trigonal Mo₃B in P-31m / DFT (r2SCAN) / ρ_calc: 8.97 g/cc / E_compound − E_competing phases: 318 meV atom⁻¹ / cohesive energy of the solid: 5.72 eV per atom / total density of states (TDOS) at E_F: 0.69 per eV per atom
orthorhombic HfZnN₂ in Pca2₁ / DFT (r2SCAN) / ρ_calc: 7.78 g/cc / cohesive energy of the solid: 5.51 eV per atom